compound; system; method; remark; segregation energy relative to a substitutional site in bulk MoSi2 (negative = favorable segregation) [eV]
substitutional Co on an Mo site at the coincidence interface between tetragonal MoSi2(110) and Si-terminated cubic 3C-SiC(111); substituting for Mo 1.3 Å from the interface plane, one solute atom per 0.71 nm², matched at 4:9 surface cells, rotated by 0.1°, SiC strained by -2% and -2.3%; DFT (r2SCAN); "not checked against measurements; an idealized interface, with no sites tried inside the SiC"; -1.74